Computed values

At the DFT (r2SCAN) level, monoclinic In2Nb3Cl9 (space group C2/m) shows a hole mass mh at 4 degrees from [101] of 1.9 mₑ, a mh* (∥ b) of 2.2 mₑ and a hole mass mh at 14 degrees from [10−1] of 5.4 mₑ.

At the DFT (r2SCAN) level, cubic NbFe2Ru (space group F-43m) shows a heat of formation of -0.09 eV/atom.

According to r2SCAN+rVV10, orthorhombic Cs2LiCuCl4 (space group Fddd) has a mean atomic volume of 28.3 Å^3/atom.

According to r2SCAN+rVV10, triclinic ReTcS4 (space group P-1) has an average Bader volume of Re of 12.6 Å3, an average Bader volume of Tc of 12.2 Å3 and an average Bader volume of S of 21.3 Å3.

At the r2SCAN+rVV10 level, triclinic C15H5BBr2Cl4F2N2O (space group P-1) shows a C–H nearest-neighbor distance of 1.08 Å, a C–N nearest-neighbor distance of 1.34 Å, a C–O nearest-neighbor distance of 1.35 Å, a B–F nearest-neighbor distance of 1.38 Å, a first-neighbor distance r(C–C) of 1.38 Å and a C–Cl nearest-neighbor distance of 1.68 Å.

According to hybrid DFT (HSE06), monoclinic RbVOCl4 (space group C2) has a calculated E_gap of 2.54 eV.

According to r2SCAN+U+rVV10, monoclinic Bi2FeF8 (space group C2/m) has a mean local plus induced spin moment per Fe atom of 4 μB.

According to DFT (r2SCAN), Ba2Au3In (space group Fmmm) has a theoretical density of 9.09 g cm⁻³.

According to DFT (r2SCAN), CaY2ZrAs4 (space group P2/m) has a density of states at the Fermi level of 0.12 per eV per atom.

At the r2SCAN+U level, monoclinic Na5Fe3F14 (space group P21/c) shows an average Bader volume of Na of 8.7 Å3, an average Bader volume of Fe of 7.1 Å3 and an average Bader volume of F of 15.3 Å3.

At the DFT (r2SCAN) level, monoclinic CuCrTiS4 (space group P2) shows an effective electron mass in the b direction of 0.97 mₑ, an electron effective mass at 2° from the c axis of 3.3 mₑ and an electron eff. mass (2° off the (100) normal) of 12 mₑ.

According to DFT (r2SCAN), Ca2NiCuSn4 (space group Amm2) has an average Bader volume of Ca of 15.3 Å3, an average Bader volume of Ni of 18.0 Å3, an average Bader volume of Cu of 18.8 Å3 and an average Bader volume of Sn of 30.0 Å3.

According to r2SCAN shifted to the HSE06 gap with spin–orbit coupling, monoclinic BiZnF5 (space group C2/c) has a n(0) of 1.65, an ε∞ of 2.71, a refractive index at 589 nm of 1.67, a double refraction at long wavelengths of 0.038, a refractive-index anisotropy at 589 nm of 0.043 and a Vd of 35.

At the DFT (r2SCAN) level, triclinic Y3CoAg (space group P-1) shows a bulk resistivity times mean free path along the axis where the product is largest of 42.0 ×10⁻¹⁶ Ω m².

According to r2SCAN+rVV10, ScPSe2S2 (space group P-1) has an electric field gradient (EFG) Vzz at scandium nuclei of -1.58 ×10²¹ V/m², a Sc-site field-gradient asymmetry parameter of 0.72, an absolute value of the nuclear quadrupole coupling constant of scandium of 8.41 MHz, a frequency of the uppermost Sc NQR line of 1.70 MHz, an electric field gradient (EFG) Vzz at phosphorus nuclei of -1.50 ×10²¹ V/m² and a P-site field-gradient asymmetry parameter of 0.11.

At the r2SCAN+rVV10 level, rhombohedral C6H38B2MgN18 (space group R-3) shows an average Bader volume of Mg of 5.0 Å3, an average Bader volume of B of 3.7 Å3, an average Bader volume of C of 4.9 Å3, an average Bader volume of N of 16.3 Å3 and an average Bader volume of H of 4.9 Å3.